the study of doping limits (r2SCAN+rVV10, against HSE06's band edges) run on anti-Ruddlesden-Popper Sr4Sb2O (space group I4/mmm) finished: p-type Fermi-level pinning energy above the valence-band maximum = -0.39 eV, upper limit of the Fermi level under n-type doping, measured down from the CBM = -0.69 eV
r2SCAN meta-GGA run on lanthanum nickel silicide (LaNiSi2) (space group Cmcm), (110)-oriented surface, nonmagnetic calculation finished: surface formation energy = 1.35 J/m^2
vdW-DF-cx run on bismuth disulfide (space group C2/m) finished: ΔE_f = -0.35 eV atom⁻¹
r2SCAN+U run on lutetium pyrogermanate (space group C2/m) finished: crystallographic density D_x = 6.76 g cm⁻³